Calculated properties

Mo(NMe2)4 adsorbed on Mo(110), with half a layer of O in threefold hollows (2×1), coverage 0.89 per nm², intact
functional: rev-vdW-DF2
shortest bond from adsorbate Mo to surface O: 2.15 Å

MoCl5 adsorbed on α-cristobalite SiO2(101) with 4.9 single silanols per nm², coverage 0.61 per nm², intact
functional: r2SCAN+rVV10
shortest bond from adsorbate Mo to surface O: 2.28 Å
shortest hydrogen bond (O-H···Cl, from the surface's H to the acceptor): 2.46 Å
largest change in Mo-Cl bond length on adsorption: -0.087 Å